formula  symmetry  system  functional  calculated band-gap energy [eV]
Ag7In3  C2/m  -  DFT-HSE06  0.0
YScSi(1 0 0) surface  I4/mmm  4.2 Å thick film  r2SCAN+D3(BJ)  0.0
Be3HgSe4  P-43m  -  TASK  2.4
Y2Pd2Al(1 0 0) surface  P4/mbm  11.1 Å thick film  DFT-HSE06  0.0
CaRhIrSn2  P4/nmm  -  r2SCAN+rVV10  0.0
TiNbMoCo  F-43m  -  AM05  0.0
TiWSi4(1 0 0) surface  C2/m  13.6 Å thick film  WC  0.0
YVGe(1 0 0) surface  P4/nmm  9.6 Å thick film  DFT-PBEsol  0.0
PdTeO3  P2_1/m  -  HISS+SOC  3.0
La2PtSe  P6_3/mmc  -  DFT-PBEsol  0.0
Nb8Fe(0 0 1) surface  Fmmm  13.6 Å thick film  HSEsol  0.0
hafnium diantimonide (HfSb2)  I4/mcm  (1 0 1) face, 11.3 Å thick film  sX-LDA  0.0
Na2HfI6  R-3  sheet, 2 layers  HSE06+D3  3.4
KPbBi(10-10) surface  P6_3mc  8.1 Å thick film  DFT-PBEsol  0.0
rhombohedral lead zirconium oxide  R3c  -  DFT-HSE06  4.2
PtBiAs  P2_13  -  sX-LDA  0.0
CuHfNS  R-3m  (11-20) surface, 3.6 Å film  HSE12  2.2
NbV4Mn5  P4/mmm  -  r2SCAN+rVV10  0.0
Y2PdSe  R-3m  (11-20) surface, 7.9 Å film  TM  0.0
Pd2CuSn4  R-3m  -  HSEsol  0.0
Ca2PbSnO6(0 1 0) surface  P2_1/c  11.6 Å thick film  HSEsol  2.3
Ca2Cu2Si  C2/c  -  DFT (LDA)  0.0
ordered Cd0.5Hg0.5O  R-3m  -  DFT (LDA)  0.3
LaIrGeN(1 0 0) surface  P4/nmm  10.1 Å thick film  DFT-HSE06  0.0
In2Ga2BAs5(1 0 0) surface  I-4m2  4.0 Å thick film  TASK  1.1
Zr3Ru2NiGa3  P-62m  (10-10) surface, 12.3 Å film  DFT-r2SCAN  0.0
ordered Hf0.5Ti0.5S2  P-1  -  PBE0  1.7
Ta2TiMo5  Fmmm  -  TM  0.0
Mg3PdGa2Al3(10-10) surface  P-62m  11.9 Å thick film  rev-vdW-DF2  0.0
BaCu2GaS4(1 0 0) surface  I-42m  15.8 Å thick film  HSE12  0.0
Zr2PtSi2  P4/mbm  -  HISS+SOC  0.0
Mg2RhAu(1 1 0) surface  Fm-3m  4.5 Å thick film  DFT-PBEsol  0.0